First-principles data

When Ir growth on Ir(111) by thermal ALD, half-cycle A: IrF₆, half-cycle B: HCOOH (doses: 10 Pa for 2 s then 100 Pa for 10 s, with 5 s purges) is calculated with a mean-field microkinetic model on RPBE//rev-vdW-DF2 (worse than guessing on published processes) (remark: this model missed its lab check; etching; that may be false, as this functional puts deposition too far uphill; etching may be this functional's error), the net Ir growth per cycle (400 °C) is -4.3 atoms/nm².